DFT results

DFT (r2SCAN) gives Ca on Hf's site in monoclinic HfO2 (P21/c) (net spin 1 μB at charge -1 and 0 μB at charge -2) (remark: one charge is never the lowest (negative U); such energies were too low in their lab check) a vertical photoluminescence energy for electron capture at charge -1 of 3.92 eV.